DFT results

ωB97M-V//ωB97X-D3(BJ) run on gaseous Sn(acac)2, name: bis(acetylacetonato)tin finished: change in the cation's energy on relaxing from the neutral's geometry = -0.91 eV
ωB97M-V//ωB97X-D3(BJ) run on gaseous IrHCl3, name: trichlorohydridoiridium (remark: spin-contaminated) finished: change in the cation's energy on relaxing from the neutral's geometry = -0.55 eV